Simulation summary

At the GAM level, intermetallic La₅AgPb₃ (space group P6₃/mcm, No. 193) shows a near-Fermi-level density of states (DOS, window half-width ≈ 0.4 eV) of 1.398 states/eV per atom.

At the rev-vdW-DF2 level, intermetallic Nb₃W₆TaMo₂ (space group Immm, No. 71) shows a near-Fermi-level density of states (DOS, window half-width ≈ 0.4 eV) of 0.487 states/eV per atom.

According to DFT-PBEsol, Ti_Hf in intermetallic Hf₂NbPd₉ (space group P4/mmm, No. 123) (site fraction 1/4) has a near-Fermi-level density of states (DOS, window half-width ≈ 0.4 eV) of 0.772 states/eV per atom, a spin polarization around the Fermi energy of 19.44 %, a net spin magnetization integrated over the cell of 1.685 μ_B and a largest local magnetic moment (spin contribution) of 0.505 μ_B.

At the DFT-PBEsol level, a neutral Ta-on-Mo antisite in Ta3Mo (space group I4/mmm) (32-atom cell) shows a near-Fermi-level density of states (DOS, window half-width ≈ 0.4 eV) of 1.092 states/eV per atom.